Formula	Case	Method	Remark	Result
hydroxylated (0001) slab of wurtzite ZnO (bridging OH: 5.6 nm⁻²)	surface Zn atom (bonded to 4 O; 1.2 Å below the adsorbate-free surface's top heavy atom; one of 3 alike) beside reacted AlMe2Cl (split into C2H6Al (on O) and Cl (on Zn)), areal coverage of 0.92 per square nanometer	r²SCAN ΔSCF on r²SCAN+rVV10 geometries	its lab check passed, but had no case like this; the slab has an unscreened polarization field; the slab's own field lowers the top's lines by roughly 0.2 eV against the substrate's; other products may be lower	Zn 2p3/2 binding energy shift relative to the substrate peak 0.49 eV; initial-state contribution to the substrate-referenced zinc 2p3/2 binding-energy shift 0.21 eV
amorphous InGaZnO4 with 6.9 OH per nm²	surface Zn atom (bonded to 5 O; 1.3 Å below the adsorbate-free surface's top heavy atom) beside the adsorbed product of the step O-H* + O-GaMe2* → (O)2GaMe* + CH4 (earlier: GaMe3 binds at O-H and loses Me as CH4), coverage 0.86 per nm²	PBEsol ΔSCF on r²SCAN+rVV10 geometries	its lab check passed, but had no case like this; one small patch, and a learned potential made the glass; the surface is metastable, as it has a lower form; the product may have lower forms	Zn 2p3/2 binding energy shift relative to the substrate peak 0.18 eV